Computed values

When Li3CoMnO6 [C2] is calculated with r²SCAN+U shifted to the HSE06 gap, the static index of refraction (electronic only) is 2.63, the optical dielectric constant is 6.93, the optical constant n at 589 nm is 3.23, the Δn(λ → ∞) is 0.396, the Δn(589 nm) is 0.895 and the absorption threshold for vertical transitions at α = 1 μm⁻¹ is 1.81 eV.
We ran r²SCAN+rVV10 shifted to the HSE06 gap on BaBi2Se4 [Cmcm] and found that its static index of refraction (electronic only) is 3.51, its optical dielectric constant is 12.3, its optical constant n at 589 nm is 4.51, its Δn(λ → ∞) is 0.291, its Δn(589 nm) is 0.891 and its absorption threshold for vertical transitions at α = 1 μm⁻¹ is 1.36 eV.
When NH4V3O8 [P21/m] is calculated with r²SCAN+rVV10 shifted to the HSE06 gap, the static index of refraction (electronic only) is 2.15, the optical dielectric constant is 4.61, the optical constant n at 589 nm is 2.24, the Δn(λ → ∞) is 0.185, the Δn(589 nm) is 0.236 and the Abbe no. is 16.
We ran r²SCAN shifted to the HSE06 gap on Ba3CaLa2Cu6O13 [Cm] and found that its static index of refraction (electronic only) is 2.37, its optical dielectric constant is 5.62, its optical constant n at 589 nm is 2.67, its Δn(λ → ∞) is 0.462, its Δn(589 nm) is 0.755 and its absorption threshold for vertical transitions at α = 1 μm⁻¹ is 2.66 eV.